## Au15AgIn4 (P4/mmm), Sn substituting for In (site 2 of 2), 1 in 8
PBEsol results
substitution energy: 0.37 eV

## PdAu3Cu3Sn5 (Cm, #8), neutral Au_Sn center (site 2 of 5), calculated in a cell of 36 atoms
r2SCAN results
density of states within about 0.4 eV of the Fermi level: 0.385 states/eV per atom